DFT results

Task: estimate the ωB97M-V//r²SCAN+rVV10 result for the reaction SiH2(g) + H* → SiH3* (insertion in a surface bond) at a surface Ga atom on H-covered GaN(0001) surface (H on three top atoms in four, 1.05 nm² cell) (remark: not checked against measurements; a structure isn't fully relaxed).
Answer: adsorption energy before reaction (negative if bound) -1.61 eV and reaction energy with the separated reactants as the zero of energy, to the product -2.72 eV

Q: What does r²SCAN+rVV10 give for vacancy-compensated Al-doped Pca2₁ HfO2, Al on 12.5% of cation sites and vacancies on 3.12% of O sites ((111) film at 0% biaxial strain, one quasi-random Hf28Al4O62 cell) (remark: not checked against measurements; a more distorted form of the stress-free polar phase is lower)?
A: The direction-averaged clamped-strain static permittivity is 23.1, the static relative permittivity εr along the film normal at constant strain is 25.9, the mean electronic dielectric constant is 4.50, the clamped static relative permittivity along a (long axis) is 18.5, the ε22^S (static) is 23.6 and the low-frequency dielectric constant along [001], the polar axis, at constant strain is 27.1.

Q: What does r2SCAN give for an O atom (bonded to 1 In, 2 Ga and 1 Zn; 3.10 Å from the defect) at an O vacancy (charge 0; the missing O was bonded to 2 In and 1 Ga; nearest metals In at 1.5 Å, In at 1.6 Å, Ga at 2.9 Å, Ga at 3.1 Å and In at 3.4 Å) in amorphous In-Ga-Zn-O (In:Ga:Zn = 3:1:2) (remark: such values missed their lab check; a learned potential made the glass; it may ionize in a larger cell; includes a lasting rearrangement of the glass; the sign means little, as η is near 1)?
A: The ¹⁷O C_Q is 4.25 MHz and the quadrupolar asymmetry is 0.90.

Task: estimate the HSE06 result for N-decorated O vacancy near the interface of amorphous Al2O3 on amorphous InGaZnO4 (5.1 Å into the amorphous Al2O3 from interface 2) (remark: one site in one model; includes a wider rearrangement of the stack; an unsure charge correction; this method missed its lab check).
Answer: ε(+4/+2) − E_VBM, a-InGaZnO4 1.79 eV

Task: estimate the HSE06 on r²SCAN geometries result for an O atom (bonded to 1 In, 1 Ga and 1 Zn; 3.54 Å from the defect) at interstitial H (charge +1; as a hydroxyl; nearest metals Zn at 2.5 Å, In at 2.7 Å, Ga at 3.2 Å, Ga at 3.4 Å and Zn at 3.5 Å) in a-InGaZnO4 at a low density of 5.24 g/cm³ (remark: such values missed their lab check; a learned potential made the glass).
Answer: ¹⁷O C_Q 4.23 MHz

Task: estimate the r²SCAN+rVV10 result for the band of the scissor of CH2 bonded to C and Si (one mode per cell) at the reacting site after the step Si-H* + Si(nPr)Cl3 → Si-Si(nPr)Cl2* + HCl on (2×1)-reconstructed Si(100) surface with each dimer atom capped by a single H (1.2 nm² cell) (remark: the product may have lower forms).
Answer: harmonic wavenumber 1416 cm⁻¹ and ω_harm (D in place of H) 1042 cm⁻¹

Task: estimate the PBE0-D3(BJ)/SMD//B3LYP-D4 with no outer waters result for the aqueous conversion of [Ti(C5H7O2)(OH)3(H2O)] (distorted octahedral, singlet, ligand bound by 2 carbonyl O) to [TiO(C5H7O2)(OH)(H2O)] (square pyramidal, singlet, ligand bound by 2 carbonyl O) (balanced by liquid water; ligand, in any protonation state: acetylacetonate) (remark: not checked against measurements).
Answer: ΔG⦵ at 25 °C 8.0 kJ/mol

Q: What does r²SCAN ΔSCF give for a Zn atom (with a share of the trapped electrons; neighbours O at 1.94 and 2.07 Å; H at 1.77 Å; nearest metal In at 2.56 Å; 1.47 Å from the defect) at an O vacancy holding one H (charge -1; as H on metal; the missing O was bonded to 2 In and 2 Zn; nearest metals Zn at 1.5 Å, Zn at 2.1 Å, In at 2.5 Å, In at 2.5 Å and In at 2.9 Å) in amorphous In-Ga-Zn oxide (In:Ga:Zn = 2:1:1) (remark: not checked against measurements; a learned potential made the glass; it may ionize in a larger cell; metals trap two of the electrons, and in HSE06 such forms are almost never as stable as charge +1; includes a lasting rearrangement of the glass; without the cell's charged background, about 0.2 eV higher per unit of positive charge)?
A: The Zn 2p core-level binding energy shift relative to the Zn average in the defect-free film is 0.24 eV.